Computed values

step HCOOH* → HCOO* + H* on hfac-precovered Rh(111) (1.3 hfac/nm²), 1.57 nm² cell, hfac: hexafluoroacetylacetonate by optB88-vdW//rev-vdW-DF2 (remark: the same calculation in rev-vdW-DF2 missed its lab check on clean surfaces' barriers; the clean surface's value is doubtful; the clean surface's cell may differ in width) -> change in transition-state energy from the clean surface, with both energies relative to the gas -0.11 eV
reaction MoHCp(CO)3* + O* → MoH(CO)3* + cyclo[CH(O)CHCHCHCH]* on Mo(110) precovered with 11.4 O per nm², surface cell area 1.75 nm² by rev-vdW-DF2 (remark: this method missed its lab check on clean surfaces' barriers; the layer has a lower arrangement that the search missed; the barrier may be far too high, as the path may not begin at the reactant's lowest pose; only an estimate, as no saddle converged; the clean surface's cell may differ in width; the clean surface's value is doubtful) -> change in transition-state energy from the clean surface, with both energies relative to the gas 3.99 eV
reaction O2* → 2 O* on Ru(10-15) precovered with 0.6 cymene per nm², 1.69 nm² cell, cymene: p-cymene by optB88-vdW//rev-vdW-DF2 (remark: the same calculation in rev-vdW-DF2 missed its lab check on clean surfaces' barriers; the search may have missed a lower arrangement of the layer; the clean surface's value is doubtful; the clean surface's cell may differ in width) -> change in transition-state energy from the clean surface, with both energies relative to the gas -0.08 eV
the reaction MoCl5* → MoCl4* + Cl* on Si-terminated tetragonal MoSi2(112) precovered with 6.5 Cl per nm², 1.24 nm² cell by rev-vdW-DF2 (remark: this method missed its lab check on clean surfaces' barriers; the barrier may be far too high, as the path may not begin at the reactant's lowest pose; the saddle has no imaginary mode on a rigid slab; the surface itself rearranges; the layer rearranges into a higher form than its reference, and a lower one may exist; may include a further rebuilding of the surface; the saddle is mainly another motion than the bond's breaking; it binds differently on the clean surface; further bonds break past the saddle) -> change in transition-state energy from the clean surface, with both energies relative to the gas 3.81 eV
reaction Ir(EtCp)(chd)* → Ir(cyclo[CH2CHCHCHCHCH])(EtCp)* + H* on Ir(111) precovered with 5.0 O per nm², 1.61 nm² cell, chd: 1,3-cyclohexadiene by RPBE//rev-vdW-DF2 -> change in transition-state energy from the clean surface, with both energies relative to the gas 0.03 eV
cleavage of adsorbed RuF5 to adsorbed RuF4 plus adsorbed F on Ru/Si-terminated CsCl-type RuSi(110) precovered to 16.5 Ru per nm², surface cell area 0.97 nm² by rev-vdW-DF2 (remark: this method missed its lab check on clean surfaces' barriers; the clean surface's value is doubtful) -> change in transition-state energy from the clean surface, with both energies relative to the gas -1.29 eV
elementary step SiH4* → SiH3* + H* on NiSi(111) (Ni/Si termination, CH2CHCH2 precoverage 1.7 nm⁻²), surface cell area 1.16 nm² by r2SCAN+rVV10//rev-vdW-DF2 (remark: the same calculation in rev-vdW-DF2 missed its lab check on clean surfaces' barriers; it binds differently on the clean surface; the clean surface's value is doubtful) -> change in transition-state energy from the clean surface, with both energies relative to the gas -0.18 eV
surface reaction Si2Cl6(ads) → 2 SiCl3(ads) on Si-terminated NiSi2(111) with 5.2 CO per nm² coadsorbed, surface cell area 1.15 nm² by optB88-vdW//rev-vdW-DF2 (remark: the same calculation in rev-vdW-DF2 missed its lab check on clean surfaces' barriers; only an estimate, as no saddle converged; the clean surface's value is doubtful; it binds differently on the clean surface) -> change in transition-state energy from the clean surface, with both energies relative to the gas -0.09 eV